First-principles data

r2SCAN molecular dynamics predicts that the recoil ejection of Cu from the surface of initially bare Cu(111), then modified (added O: 13.7 per nm²) (kick along the outward normal to the Cu atom, which has 4 Cu-Cu and 2 Cu-O bonds to the surface and lies 0.93 Å below the highest atom, 0.66 nm² cell at 0 K, one trajectory after a recoil of 7.974 eV) has a mag. moment on the Cu (atomic spheres, 10.49 fs) of 0.00 Bohr magnetons, a mag. moment on the Cu (atomic spheres, 22.53 fs) of 0.00 Bohr magnetons, a mag. moment on the Cu (atomic spheres, 35.57 fs) of 0.00 Bohr magnetons, a mag. moment on the Cu (atomic spheres, 47.34 fs) of 0.00 Bohr magnetons, a mag. moment on the Cu (atomic spheres, 62.7 fs) of 0.00 Bohr magnetons and a mag. moment on the Cu (atomic spheres, 79.8 fs) of 0.07 Bohr magnetons.